First-principles data

With LDA, we obtain for InGa4P4Sb in R3m (uniaxial [0001] strain of +0.5%) a volume of 23 Å³ per atom.
Calculations on ordered W0.5Mo0.5O3 in Pmm2 with PBEsol yield a volume of 14 Å³ per atom.
With PBEsol, we obtain for CoNi3Ge4 in Pm ((001) in-plane biaxial strain of -1.2%) a volume of 13 Å³ per atom.
With PBE, we obtain for Na2Li2TeSe3 in P3m1 (under an applied pressure of 1.5 GPa) a volume of 23 Å³ per atom.